Calculated properties

Formula	Space group	Theory	V/N [Å3/atom]
KFeHf2F11	Cm, monoclinic	PBE+U	15.7